With r2SCAN+rVV10, we obtain for K2MgIr8Al5Ge2 (I4/mmm) a theoretical energy band gap of 0.0 eV. Calculations on SrCu3O4 (Cmmm) with hybrid DFT (HSE06) yield a V/N of 13 Å³ per atom. Calculations on CuInP4Si4 (P1) with DD-r2SCANH with spin-orbit coupling yield an offset of the lowest direct gap above the band gap computed with DD-r²SCANH of 0.38 eV. With DFT (r2SCAN), we obtain for AlCoNiSi2 (P3m1) a magnetic moment per atom of 0.0 μ_B/atom. Calculations on Hf3Os4Sn (P4/mmm) with a learned potential, on a structure that the potential relaxed and DFT didn't yield a volume of the MLFF-optimized structure without DFT optimization of 16.82 Å³ per atom, a MLIP formation energy (MLIP-relaxed structure, no DFT relaxation) of -0.530 eV per atom and a ML-potential decomposition energy (negative if stable, structure relaxed by the potential and not by DFT) of 14 meV per atom. With DFT (r2SCAN), we obtain for OY (R-3m) a V/N of 18 Å³ per atom. Calculations on an As3Ge2LiO12(10-14) slab (R-3c) with r2SCAN+rVV10 yield an IE (semilocal DFT) of 7.97 eV and a CBM depth below vacuum (semi-local functional) of 4.91 eV. Calculations on IrPt3Si2 (I-42d) with DFT (r2SCAN) yield a magnetic moment per atom of 0.0 μ_B/atom. Calculations on ZrSb (Cmcm) with DFT (r2SCAN) yield a density of 7.35 g cm⁻³, a decomposition energy (negative if stable) of 171 meV per atom, a crystal binding energy relative to isolated atoms of 4.75 eV per atom and a DOS(E_F) of 0.70 per eV per atom. Calculations on a C2LuW(100) slab (Fd-3m) (slab: large) with DFT (r2SCAN) yield a H adsorption energy (r2SCAN) of -0.62 eV. Calculations on AlGeN3Sr (Cc) with hybrid DFT (HSE06) yield an E_form of -0.9 eV per atom. Calculations on α-O5V2 with r2SCAN+rVV10 yield a bulk modulus B_0 of 79 GPa. Experiment gives it a bulk modulus of 50 GPa. Calculations on AlBeCoNi (F-43m) with DFT (r2SCAN) yield a site magnetic moment (max.) of 0.97 Bohr magnetons, a magnetization of 0.00 T, a Fermi-level spin polarization magnitude of 0.00 % and a ferromagnetic stabilization energy relative to the lowest competing magnetic order of -70 meV per magnetic atom. Calculations on CaGa2O4 (Pna21) with DFT (r2SCAN) yield a G-modulus of 41 GPa and a Young modulus of 107 GPa. With hybrid DFT (HSE06), we obtain for orthorhombic CdN2Sn a theoretical minimum direct band gap of 0.82 eV and a theoretical band gap with SOC of 0.82 eV. With r2SCAN+rVV10, we obtain for As2Se2Te (C2/m) a bulk modulus B_0 of 27 GPa.